Computed values

Formula & Space group & Theory & Result \\
\hline
MnSiO$_4$ & I4$_1$md & DFT (r2SCAN) & formation energy -2.42 eV per atom \\
Cr$_7$Ge & P$\bar{4}$m2 & DFT-PBEsol & shear modulus 119.9 GPa; Young's modulus 305 GPa \\
GdSbO3 & Pnma & DFT (r2SCAN) & density 7.06 g/cm³; energy above competing phases 221 meV/atom; cohesive energy 5.45 eV/atom \\
AlCu$_5$O$_3$S & P$\bar{3}$m1 & r²SCAN+rVV10 & volume 12.6 Å³ per atom \\